Computed values

monoclinic LiCo2Cl6 in C2/c | r2SCAN+U+rVV10 | heat of formation: -1.04 eV atom⁻¹
monoclinic Na2Pa2ZrSe6 in C2/m | r2SCAN+rVV10 | DOS at the Fermi level: 0.54 per eV per atom